HSE06 run on 1T-HfS2 [P-3m1], Mn on Hf's site (remark: may be too deep; this method missed its lab check on levels) finished: zero-phonon transition energy for electron capture by the q = 0 defect = 1.08 eV, lattice reorganization energy λ (e⁻ capture, initial q = 0) = 0.58 eV, average phonon energy for electron capture in charge state 0 = 32 meV, lower limit of the Huang-Rhys parameter for electron capture at q = 0 = 18.0, classical ΔE_b for nonradiative electron capture at charge 0 = 0.11 eV, emission maximum assuming radiative electron capture by a center of charge 0 = 0.50 eV